{"formula": "monoclinic Ga₄Al₄ON₇", "sg": "Cm", "case": "short dopant–dopant distance", "xc": "r2SCAN", "shortest O–O distance [angstrom]": 3.001}
{"formula": "Mg2Ag4Ga2OF13", "sg": "P1", "case": "close pair", "xc": "r2SCAN", "shortest O–O distance [angstrom]": 2.682}
{"formula": "monoclinic Sc₄In₂Al₂ON₇", "sg": "Cm", "case": "short dopant–dopant distance", "xc": "r2SCAN", "shortest O–O distance [angstrom]": 2.711}
{"formula": "triclinic K₃Cd₃OCl₈", "sg": "P1", "case": "intermediate pair configuration", "xc": "PBEsol", "shortest O–O distance [angstrom]": 3.592}
{"formula": "triclinic Na₁₀Pd₅S₉O", "sg": "P1", "case": "intermediate pair configuration", "xc": "HSE06", "shortest O–O distance [angstrom]": 3.236}
{"formula": "monoclinic Ga₁₂Al₆O₂N₁₃As₃", "sg": "Cm", "case": "short dopant–dopant distance", "xc": "r2SCAN", "shortest O–O distance [angstrom]": 3.544}